Simulation summary

With PET-OMat-S (machine-learned potential), we obtain for CeNi4Cd [F-43m] (+0.75% uniaxial strain along [001]) a strain-induced change in total energy of 0.270 meV per atom and a uniaxial stress σ (positive in tension) of 0.782 GPa.